Computed values

In2 S1 Sc2 (R-3m), uniaxial [11-20] strain of -1.5% | hybrid DFT (HSE06) | electronic DOS in a window of about ±0.2 eV centered on the Fermi energy 0.491 states/eV per atom | strain energy per atom 1.421 meV/atom | uniaxial stress σ (positive in tension) -1.310 GPa
Ca3 Ga1 Zn2 (P4/mmm), (100)-plane biaxial strain: +1% | WC | electronic DOS in a window of about ±0.2 eV centered on the Fermi energy 0.520 states/eV per atom | strain energy per atom 0.827 meV/atom | half-trace of the in-plane stress tensor (compression negative) 0.672 GPa
Ni5 Sb1 Ti1 (P4/mmm) | WC | electronic DOS in a window of about ±0.2 eV centered on the Fermi energy 0.625 states/eV per atom
tetragonal TaNi3, (001)-plane biaxial strain: -3.6% | BEEF-vdW | electronic DOS in a window of about ±0.2 eV centered on the Fermi energy 0.387 states/eV per atom | average Fermi velocity 4.344 10⁵ m/s | strain energy per atom 38.63 meV/atom | half-trace of the in-plane stress tensor (compression negative) -14.46 GPa